DFT results

HSE06 gives the F–F complex (FO–FO) in monoclinic zirconium(IV) oxide [P21/c] (charge +1, spin 1/2, on the O site with 3 Zr at a mean 2.09 Å and the O site with 3 Zr at a mean 2.09 Å, about C1 symmetry, nucleus: Zr with 7 O at 2.05 to 2.25 Å, 3.34 Å from the atom with the most spin) (remark: not checked against measurements) a ⁹¹Zr quadrupole coupling constant CQ of -28.9 MHz and a quadrupolar asymmetry parameter ηQ of 0.62.